Computed values

At the DFT-r2SCAN level, the recoil ejection of H from the surface of Si0.5Ge0.5(100)-(2×1), with one H on each dimer atom, then modified (added HCl: 1.6 per nm²) (kick along the outward normal to the H atom, which has 1 H-Ge bond to the surface and lies 0.49 Å below the highest atom, 1.22 nm² cell at 0 K) (remark: not checked against measurements) shows an energy to remove a neutral H atom to infinity without relaxation of 3.17 eV.